First-principles data

According to r²SCAN, averaged at 300 K, over all directions, rhombohedral InF₃ in R3̄c has a mean hole effective mass m_h* of 5.93 m0.
According to r²SCAN+rVV10, without spin-orbit coupling, averaged at 300 K, over all directions, Ba2Ga2GeP2N8 in Pmn21 has a mean hole effective mass m_h* of 2.61 m0.